Computed values

| compound | system | method | remark | ΔE_seg of Y from the middle of the slab (favorable if < 0) [eV per Y] |
|---|---|---|---|---|
| a free-standing (001) film of 6 cation layers cut from monoclinic (P21/c) ZrO2 | 2×1 cell, bare, doped with 2 Y for Zr and 1 O vacancy per 54 Å² cell, dopants in the second cation layer | r2SCAN+rVV10 | this method missed its lab check; includes a lasting rearrangement of the host; the doped film is only metastable with the dopants in the middle | -0.524 |
| free-standing (111) slab of monoclinic (P21/c) HfO2 with 6 cation layers | bare slab, 2 Y_Hf + 1 V_O per 49 Å² cell, Y in the topmost cation layer | one-shot HSE06 on r2SCAN+rVV10 orbitals and geometries | the same calculation in r2SCAN+rVV10 missed its lab check | -0.980 |